Zr (zirconium) in No. 166, (112̄3)-oriented surface | r2SCAN+D4 | work function: 3.27 eV [observed: Zr (phase not stated): work function = 4.1 eV (polycrystal, Richardson value with fitted prefactor, thermionic emission)]
wolframite-type manganese tungstate | HSE06 | largest atomic moment: 4.20 μB | magnetisation: 0.00 T | lead of parallel spins over the best other order: -9 meV per magnetic atom [observed: ordered moment = 4.42 μB (for Mn)]